First-principles data

PBEsol on HSE06 geometries gives F on O's site next to F on O's site in θ-Al2O3 (space group C2/m) (charge -1, spin 1/2, on the O site with 3 Al at a mean 1.83 Å and the O site with 3 Al at a mean 1.79 Å, about C1 symmetry, nucleus: O with 3 Al at 1.79 to 1.84 Å, 3.36 Å from the atom with the most spin) an isotropic part of the ¹⁷O hyperfine tensor of -46.8 MHz, an axial component of the ¹⁷O hyperfine tensor, (A∥ − A_iso)/2 of -4.06 MHz, a ¹⁷O nuclear quadrupole coupling e²Qq/h of 2.52 MHz and an integrated spin magnetization in the atom's Voronoi volume of 0.035 electrons. DD-PBE0 on HSE06 geometries predicts that an In_Hf center in orthorhombic HfO2 (space group Pca2_1) (charge -2, spin 1/2, about C1 symmetry, nucleus: O with 3 Hf at 2.10 to 2.17 Å and 1 In at 2.26 Å, 2.26 Å from the atom with the most spin) (remark: this charge is never the stable one; the electron may be partly the host's own) has an isotropic part of the ¹⁷O hyperfine tensor of -85.8 MHz, an axial component of the ¹⁷O hyperfine tensor, (A∥ − A_iso)/2 of -5.54 MHz, a ¹⁷O nuclear quadrupole coupling e²Qq/h of -0.97 MHz and an integrated spin magnetization in the atom's Voronoi volume of 0.056 electrons. PBEsol on HSE06 geometries predicts that the Ga_Zr-F_O complex in monoclinic ZrO2 (charge +1, spin 1/2, on the O site with 3 Zr at a mean 2.09 Å, about C1 symmetry, nucleus: O with 3 Zr at 2.04 to 2.19 Å, 2.8 Å from the atom with the most spin) (remark: a lower, rearranged state exists) has an isotropic part of the ¹⁷O hyperfine tensor of -4.71 MHz, an axial component of the ¹⁷O hyperfine tensor, (A∥ − A_iso)/2 of -9.38 MHz and an integrated spin magnetization in the atom's Voronoi volume of 0.059 electrons.